Calculated properties

BEEF-vdW (VASP, free layers: 2, k points: 12, layers: 4) gives an oxygen adlayer on a V(110) slab strained by -3% an adsorption energy E_ads of O at 1/4 monolayer of -4.79 eV and a ΔE_ads(O, 1/4 → 1/2 ML) of -4.04 eV.
r2SCAN (VASP, free layers: 3, k points: 12, layers: 7) predicts that oxygen on a monolayer of Ir on Ir on Rh(111) at -3.7% strain has an adsorption energy E_ads of O at 1/4 monolayer of -1.55 eV.
r2SCAN (our DFT code, on VASP's structure) predicts that B_Si at the a-Ti0.33(Si,Ge)0.67/Si0.5Ge0.5 contact (sample 2, plane 1, site 1, neighbours: 2 Ge, 2 Si) has an E_seg relative to the bulk of 0.19 eV and an electron injection barrier shift of 0.226 eV.
PET-MAD (a learned potential, grain ang: 18, relaxed ang: 12) predicts that a Σ13(510) grain boundary in Cu, second form, with O in hole 2 has a ΔE_seg per defect of -0.99 eV, an interfacial energy of the grain boundary of 0.55 J m⁻² and a grain boundary expansion of 0.539 Å.
r2SCAN (our DFT code, free layers: 2, k points: 12, layers: 4) predicts that adsorbed oxygen on a single-layer Ir skin on Ru(0001) has a differential adsorption energy of oxygen on going from 1/2 to 1 monolayer of -0.02 eV.
r2SCAN (VASP, on a learned potential's structure, cutoff ev: 450, grain ang: 13.5, mesh ang: 32, relaxed ang: 9) predicts that a Σ5(210) grain boundary in Cu with C in hole 3, in a 2-fold cell has a ΔE_seg per defect of -0.84 eV and an interfacial energy of the grain boundary of 0.54 J m⁻².
HSE06 + SOC gives wide sample 6 of the contact of amorphous Ti0.50Si0.50 on silicon with Si replaced by B at plane 3, site 5 (4 Si neighbours) an E_seg relative to the bulk of -0.88 eV and an electron injection barrier shift of 0.285 eV.
r2SCAN (our DFT code, four layers) predicts that oxygen chemisorbed on a one-atom-thick titanium overlayer on iridium on the (111) face of platinum at +0.6 percent strain has an adsorption energy E_ads of O at 1/4 monolayer of -7.02 eV.